DFT results

Crystal & Symmetry & Functional & Remark & Highest optical phonon frequency at Γ [cm⁻¹] \\
\hline
La$_2$ZnO$_4$ & I4/mmm, no. 139 & r²SCAN & without LO-TO splitting & 488 \\